Simulation summary

* LaNiO₃/t-KNbO₃ (P4mm)/LaNiO₃ (001) junction with LaO-terminated electrodes at zero bias (short circuit), 17 cation planes thick, ending in NbO2, cubic perovskite LaNiO3 strained to fit the film, abrupt single-domain model, at the interface that the polarization points toward: r2SCAN+rVV10 (remark: not checked against measurements) Nb(film)–O(electrode) contacts per unit interface area 6.3 per nm², shortest distance from a film niobium atom to an electrode oxygen atom 1.99 Å, mean separation of film Nb and electrode O atoms in contact across the interface 1.99 Å, O(film)–La(electrode) contacts per unit interface area 25.4 per nm², shortest distance from a film oxygen atom to an electrode lanthanum atom 2.87 Å, mean separation of film O and electrode La atoms in contact across the interface 2.87 Å